Q: What does rev-vdW-DF2//r2SCAN+rVV10 give for SiH4 adsorbed on dried amorphous SiO2, with strained, exposed Si and 1.4 free OH per nm² (coverage 0.69 per nm², intact) (remark: the same calculation in r2SCAN+rVV10 missed its lab check; one small patch, and a learned potential made the glass; the surface is metastable, as it has a lower form; at best metastable, as a reacted form is lower in r2SCAN+rVV10)?
A: The adsorption energy E<sub>ads</sub> (negative = exothermic) is -0.23 eV.

Task: estimate the CCSD(T)-corrected RPA+rSE//r2SCAN+rVV10 result for GaMe3 adsorbed on Si(100)-(2×1), with one Cl on each dimer atom (molecularly adsorbed at 0.85 per nm²) (remark: not checked against measurements; at best metastable, as a reacted form is lower in r2SCAN+rVV10).
Answer: adsorption energy E<sub>ads</sub> (negative = exothermic) -0.36 eV